Computed values

crystal & symmetry & theory & result & lab value \\
\hline
potassium metastannate (K2SnO3) & Pnma & r2SCAN+rVV10 & crystallographic density D_x 3.96 g/cm^3; decomposition energy ΔE_d (compound minus competing phases) 14 meV per atom; cohesive energy 4.14 eV/atom & density = 3.83 g/cm³ (X-ray density, X-ray diffraction) \\
Zn9Mn3(PO4)8 & P-1 & r2SCAN+U & crystallographic density D_x 3.85 g/cm^3; decomposition energy ΔE_d (compound minus competing phases) 1 meV per atom & - \\